{"compound": "gas-phase dissociative ionization e⁻ + Ga(SMe)3 → Ga(SMe)2 + SMe⁺ (rearranged) + 2 e⁻", "method": "ωB97M-V//ωB97X-D3(BJ)", "remark": "not checked against measurements", "thermochemical threshold at 0 K [eV]": 11.19}
{"compound": "V_N–H complex near the Si3N4/polar GaN interface", "system": "1.4 Å from the Si3N4/Ga-face GaN(0001) interface (interface 1), on the GaN side", "method": "r²SCAN", "remark": "one site in one model; the defect moves or rebonds away from this site; the passivant doesn't stay bonded at the defect; its depth differs with its charge; not checked against measurements", "binding energy of H (positive for bound) referenced to the H interstitial 4.9 Å deep in GaN, EF at the conduction-band minimum of GaN [eV]": 1.76}